First-principles data

compound; system; method; remark; ΔH_sol (elemental solute reference) [eV]
L12 Ni3Pt; rhodium dissolved at low concentration; r2SCAN meta-GGA; "it replaces Pt; with a chemical potential of -0.36 eV for the replaced atom"; -0.03
rock-salt VN; dilute Sr_V defect; r2SCAN meta-GGA; with a chemical potential of -1.42 eV for the replaced atom; 2.33